Calculated properties

DFT (PBEsol) gives substitutional P at the Σ5(210)[001] symmetric tilt grain boundary in fcc Cu (GB coverage: 1 P/(0.14 nm²), loading: tension along the GB normal, T: 0 K, lateral lattice: fixed, bicrystal: 30 sites, min. width: 3.6 Å, GB spacing: 12 Å) (remark: not checked against measurements; usually a few % past an instability) an ideal tensile strength (maximum normal stress) of 16.4 GPa.
r2SCAN meta-GGA predicts that nitrogen on the tellurium sublattice at the Te-core 30° Shockley partial dislocation in cubic CdTe [F-43m, cubic] (Burgers vector 1/6⟨112⟩, line direction ⟨110⟩, glide plane (111), lowest-energy core found, one defect per 18.5 Å of line) has a d_NN(N), bulk, q = -1 of 2.19 Å and a Lowdin charge of N, bulk defect in charge state -1 of -1.52 e.
rev-vdW-DF2 gives the band of the wag of NH2 bonded to Al (mixed with the rock of NH2 bonded to Al; Al-N stretch of NH2 bonded to Al; the highest in wavenumber of 4 such; one mode per cell) on AlN(0001), with NH2 on three in four of the top Al atoms and NH3 on the rest (1.0 nm² cell) (remark: not checked against measurements; the slab has an unscreened polarization field) an infrared band strength per cell for out-of-plane polarisation of 8.7 km/mol.
DD-PBE0 gives amorphous indium gallium zinc oxide (In:Ga:Zn = 10:1:1 in atomic ratio) with interstitial oxygen (at the position where it settles into a peroxide moiety at charge 0, one O bridging In atoms at 2.17 and 2.21 Å, the other bridging In atoms at 2.16 and 2.24 Å) (remark: a learned potential made the glass; not checked against measurements, and a related check on crystals missed; one site in one model; includes a lasting rearrangement of the glass) a trap depth E_c − E_t (0/-2) of 0.54 eV and a trap level E_t − E_v (0/-2) of 2.18 eV.
LAK on r2SCAN geometries gives an O atom (bonded to 2 In and 2 Zn; 2.49 Å from the defect) at interstitial H (charge +1; as a hydroxyl; nearest metals Zn at 2.3 Å, Zn at 2.5 Å, In at 2.6 Å, In at 2.8 Å and In at 2.8 Å) in amorphous In-Ga-Zn oxide (In:Ga:Zn = 3:1:1) (remark: such values missed their lab check; a learned potential made the glass; includes a lasting rearrangement of the glass) a C_Q(¹⁷O) of 3.18 MHz.
HSE06 hybrid DFT gives the complex formed by yttrium substituting for aluminum and interstitial hydrogen in α-Al2O3 (lowest-energy configuration for each charge state) (remark: not checked against measurements) a trap level E_t − E_v (+1/-1) of 5.26 eV, a pressure coefficient of the energy separation from the VBM up to the (+1/-1) level of 7 meV/GPa and a pressure coefficient of E_C − ε(+1/-1) of 44 meV/GPa.
DFT (PBEsol) gives the band of the Si-N stretch of NH2 bonded to Si (mixed with the motion of the slab's own bonds; 5 modes per cell) at the reacting site before the step N-H* + Hf(NMe2)4 → N-Hf(NMe2)3* + HNMe2 on β-Si3N4(0001) with 6.0 NH2/nm² and 6.0 NH/nm² (in-plane cell area of 1.5 nm²) (remark: such values missed their lab check in r2SCAN+rVV10) a harmonic vibrational frequency (intensity-weighted average) of 824 cm^-1.
rev-vdW-DF2 predicts that Mg substituting for one Ni atom 3.4 Å beneath the (100) surface of ferromagnetic Ni (remark: this method missed its lab check on pure metals) has an E_sub (Mg from Mg(s), Ni to FM Ni(s)) of -0.17 eV and an E_segr from a like site at 5.2 Å depth to this site (negative if exothermic) of 0.02 eV.
r2SCAN+rVV10 predicts that O2 on Cl-functionalized α-cristobalite SiO2(101) (4.9 Cl per nm²) (molecular adsorption, coverage 0.61 nm⁻²) has a nearest nonbonded approach of adsorbate O to surface Si of 3.34 Å and a largest change in O–O bond distance upon adsorption of 0.000 Å.
PBEsol on HSE06 geometries predicts that tungsten substituting for gallium in monoclinic Ga2O3 (charge +1, spin 1, on the Ga site with 6 O at a mean 2.00 Å, about C1 symmetry, nucleus: Ga with 4 O at 1.82 to 1.86 Å, 3.41 Å from the atom with the most spin) has a ⁶⁹Ga quadrupole coupling constant of -22.4 MHz and a local spin population from Voronoi analysis of 0.011 electrons.
rev-vdW-DF2 gives the reaction CH3CH(CH3)OH* → CH3CH(CH3)O* + H* on Rh(111) precovered with 1.3 hfac per nm² (1.57 nm² cell, hfac: hexafluoroacetylacetonate) (remark: this method missed its lab check on clean surfaces' barriers; the barrier may be too high, as the path starts above the reactants' lowest state; any barrier to entering the layer is left out) an apparent activation energy relative to the gas-phase reactant of -0.19 eV.
rev-vdW-DF2 predicts that the band of the antisymmetric N-C stretch of CH3 bonded to N (mixed with the rock of CH3 bonded to N; the lower in wavenumber of 2 such; 3 modes per cell) at the reacting site after the step Hf(NMe2)4 → Hf(NMe2)3* + NMe2* on bare Ir(111) surface (in-plane cell area of 1.0 nm²) (remark: such values missed their lab check in r2SCAN+rVV10; the product may have lower forms) has a harmonic vibrational frequency (intensity-weighted average) of 1000 cm^-1.
PBEsol ΔSCF on r2SCAN+rVV10 geometries predicts that a Ti atom (bonded to 4 O, and to 2 O of the surface) of intact adsorbed Ti(OiPr)4 on hydroxylated m-HfO2(-111) slab with 2.3 singly coordinated and 2.3 bridge-bonded OH groups per nm² of surface (surface coverage 0.57 nm⁻²) (remark: its lab check passed, but had no case like this; its calibration, in a metal, may not carry over; less sure for a transition metal in a compound) has a Ti 2p3/2 core ionization energy (relative to the vacuum level of the surface with no adsorbate, calibrated using one experimental peak) of 462.19 eV.
rev-vdW-DF2 predicts that the bond-breaking step CH3OH* → CH2OH* + hydrogen adatom on ruthenium (0001) with a preadsorbed CH2CHCH2 density of 2.9 nm⁻² (in-plane cell area 1.02 nm²) (remark: this method missed its lab check on clean surfaces' barriers; it binds differently on the clean surface) has an E_TS(covered) − E_TS(clean), both relative to the gas phase of 0.35 eV.
transition-state theory with Eckart tunneling on ωB97M-V//ωB97X-D3(BJ) gives the gas-phase ligand exchange B(CH3)3 + GeH4 → BH(CH3)2 + GeH3CH3 (remark: not checked against measurements) a log10 of the bimolecular rate constant in cm³/(molecule·s) at 100 °C (high-pressure limit) of -34.6, a log10 of the bimolecular rate constant in cm³/(molecule·s) at 200 °C (high-pressure limit) of -30.2, a log10 of the bimolecular rate constant in cm³/(molecule·s) at 300 °C (high-pressure limit) of -27.3 and a log10 of the bimolecular rate constant in cm³/(molecule·s) at 400 °C (high-pressure limit) of -25.3.
RPBE//r2SCAN+rVV10 gives the reaction NH3(g) + CH3* → NH2* + CH4(g) (exchange with a surface group; the molecule's H atom bonds to the surface group's C atom, and the rest of the molecule stays on the surface) at a surface Al atom next to Ga on GaN(0001) surface with spectator H adatoms away from the reaction site (H coverage of 3/4 monolayer, adjacent Ga-H group, surface supercell of 1.05 nm²) (remark: not checked against measurements) an E_a from the adsorbed state of 1.23 eV, a transition-state energy relative to the separated reactants of 0.06 eV and a reverse activation barrier measured from the adsorbed final state of 0.83 eV.
r2SCAN + Kubo-Greenwood on PBEsol geometries predicts that VSi2 with an amorphous structure (melt-quenched, collinear FM start, phonons neglected, parallel-resistor sum over the spin channels) (remark: the same calculation in PBEsol missed its lab check on glasses; spin mixing could raise it; such Si-rich glasses come out far too low; some moments ended antiparallel, which may not be the lowest order; not fully relaxed; this functional tends to overestimate metals' moments; a learned potential made the glass) has a residual resistivity of 221 μΩ·cm.
ωB97M-V without VV10//ωB97X-D3(BJ) gives gaseous Pt(OH)(hfac) (name: (hexafluoroacetylacetonato)(hydroxo)platinum) (remark: not checked against measurements) a mean static electronic polarizability ⟨α⟩ of 17.3 Å3.
r2SCAN+rVV10 gives a surface Ga atom (bonded to 3 As, and to N of the adsorbate; 0.1 Å above the adsorbate-free surface's top heavy atom) beside the adsorbed product of the step SiH3(NiPr2) → SiH3* + NiPr2* on clean GaAs(110) surface (surface coverage 0.74 nm⁻²) (remark: the product may have lower forms) a minimum bond distance r_min(Ga–As) of 2.43 Å, a longest Ga–As bond length of 2.62 Å and a d(Ga–N_ads) of 1.86 Å.
DFT (PBEsol) predicts that randomly placed Mo atoms on Ti sites in TiN [Fm-3m] (12.0 per 100 lattice sites, or 24% of the Ti sites) has a closest Mo···Mo contact of 2.60 Å, a closest Mo···Ti contact of 2.70 Å, a closest Mo···N contact of 2.07 Å, a closest Ti···Ti contact of 2.84 Å, a closest Ti···N contact of 1.98 Å and a closest N···N contact of 2.77 Å.
r2SCAN with semicore states gives an O atom (bonded to 3 Ga at 1.86 to 1.87 Å) in non-crystalline In–Ga–Zn oxide with [In]:[Ga]:[Zn] = 3:2:1 (quenched sample no. 5, free of defects) (remark: such values missed their lab check; a learned potential made the glass) a C_Q(¹⁷O) of 5.65 MHz.
ωB97X-D3(BJ) predicts that the gas-phase ligand-exchange reaction BBr3 + SiH(CH3)3 → BHBr2 + SiBr(CH3)3 has an activation entropy ΔS‡ at 298 K and 1 bar for the singlet pathway from isolated reactants of -163.9 J/(mol K) and a zero-point energy of the singlet transition state relative to the separated reactants of 7.6 kJ/mol.
r2SCAN meta-GGA predicts that a Zn atom (bonded to 4 O; 3.06 Å from the defect) at interstitial H (charge +1; as a hydroxyl; nearest metals Ga at 2.4 Å, Ga at 2.4 Å, Zn at 2.4 Å, Ga at 2.8 Å and Zn at 3.1 Å) in non-crystalline In–Ga–Zn oxide with [In]:[Ga]:[Zn] = 1:4:1 (remark: such values missed their lab check; a learned potential made the glass) has a ⁶⁷Zn quadrupole coupling constant (C_Q) of 18.2 MHz and a η_Q of 0.62.
RPBE//rev-vdW-DF2 predicts that RhF6 adsorbed on Si-terminated MnP-structured RhSi(011) (b < a < c) precovered with 12.6 H nm⁻² (in-plane cell area 1.58 nm²) (remark: the same calculation in rev-vdW-DF2 missed its lab check on clean surfaces; it may split as it lands) has an E_ads (negative if bound) of -4.14 eV and a coverage-induced change in adsorption energy from the clean surface (positive if weaker) of 1.29 eV.
HSE06-D3(BJ)//r2SCAN+rVV10 gives the etch step (*Si)Si(OH)3 + H(g) → *Si• + SiH(OH)3(g) (H• breaking the last Si-Si back bond) on Si(111) with a monolayer of H (one on each outermost Si atom) (simulation cell of 1.15 nm²) (remark: a state is metallic, and so sensitive to the k-mesh; its electronic state is in doubt; its k-points omit Γ, so the gap may be too wide) a computed electronic band gap of the thin slab in the transition structure, with surface states included of 0.02 eV.
LAK on r2SCAN geometries predicts that a Zn atom (bonded to 3 O and 1 H; to 4 O without the defect; 1.88 Å from the defect) at an O vacancy holding two H (charge +2; as one H on metal and a hydroxyl; the missing O was bonded to 1 In and 2 Zn; nearest metals Zn at 1.9 Å, Zn at 2.0 Å, In at 2.1 Å, In at 3.3 Å and Ga at 3.4 Å) in non-crystalline In–Ga–Zn oxide with [In]:[Ga]:[Zn] = 3:1:2 (remark: such values missed their lab check; a learned potential made the glass) has a ⁶⁷Zn quadrupole coupling constant (C_Q) of 19.0 MHz.
CCSD(T)//ωB97X-D3(BJ) predicts that gaseous Fe(CO)3(OH2) (name: aquatricarbonyliron) (remark: not checked against measurements; a large triples correction; a ground state's spin is unsure; spin-contaminated; an electronic state is unsure) has a vertical detachment energy (VDE) of the anion as a loosely bound fragment complex of 2.80 eV.
optB88-vdW on rev-vdW-DF2 geometries predicts that an ordered monolayer of the phosphonic acid C11H23O3P (R-PO(OH)2 → RPO3H* + ½ H2, R = undec-10-enyl) on pristine Au(111) (remark: this kind of calculation missed its lab check; without the herringbone reconstruction) has a packing density with the lowest energy per molecule among 3.43, 3.92 and 4.58 of 4.58 molecules/nm².
r2SCAN meta-GGA gives the complex formed by sodium substituting for calcium and interstitial hydrogen in fluorite CaF2 (charge 0, C2v symmetry, local vibrational mode: the highest of 4, an asymmetric F-H-F stretch) a proportion of the vibrational mode's kinetic energy localised on the hydrogen of the defect of 0.96 and an angle between ⟨100⟩ and the displacement of the defect H atom of 0 deg.
HSE06 hybrid DFT predicts that Ba on La's site in hexagonal La2O3 [P-3m1] has a Ba–O nearest-neighbour bond length for charge +2 of 2.50 Å, an off-center displacement of Ba (charge state +2) of 0.21 Å, a Ba–O nearest-neighbour bond length for charge +1 of 2.52 Å, an off-center displacement of Ba (charge state +1) of 0.21 Å, a Ba–O nearest-neighbour bond length for charge -1 of 2.54 Å and an off-center displacement of Ba (charge state -1) of 0.09 Å.
ωB97M-V/SMD//B3LYP-D4 gives the aqueous cleavage of the Si-C bond of SiH-CH2 at a corner of the cage Si4(CH2)6, whose other corners bear H (a cluster model of SiC) by HF (3 further explicit waters, etchant at 1 mol/L, an alternative to the lowest path found, dissociative path) (remark: this method missed its lab check) a largest free energy barrier at 25 °C measured from the reactants or any preceding minimum of 183.7 kJ/mol.
r2SCAN+rVV10 gives HfO2 in the tetragonal P42/nmc phase with S at an anion-site fraction of 6.25% (Hf32O60S4 cell at its equilibrium lattice parameters) (remark: not checked against measurements; the tetragonal cell is distorted, and is tetragonal only on average) a direction-averaged optical permittivity of 5.01.